DFT results

Sc₂SeTe (space group R3̄m, #166); MACE-MPA-0 (machine-learned potential); bulk modulus K 64 GPa